Computed values

compound  symmetry  case  functional  result
BaPtAu2  Cmcm  wavelength: 633, thickness: 10  PBE  reflectance at 633 nm 49 %; −ε1/ε2 at 633 nm 0.00; lightness L* 74; a* (redness/greenness) 0.00; CIE b* 4; CIELAB chroma 4
Pt₃Be₄  I4/mmm, No. 139  wavelength: 633, thickness: 10  r2SCAN+rVV10  reflectance at 633 nm 54 %; −ε1/ε2 at 633 nm 0.00; lightness L* 77; a* (redness/greenness) 2; CIE b* 4; CIELAB chroma 5
hexagonal Ge2Sb2Te5  P-3m1  -  r2SCAN+D4  reflectance at 633 nm 67 %; total solar absorptance of a smooth, flat surface 35 %; visible light transmittance of a 10 nm thick film 9 %
Zr₄CN₂S₂  R3̄m, No. 166  wavelength: 633, thickness: 10  PBE  reflectance at 633 nm 27 %; −ε1/ε2 at 633 nm 0.00; lightness L* 61; a* (redness/greenness) -1; CIE b* -6; CIELAB chroma 6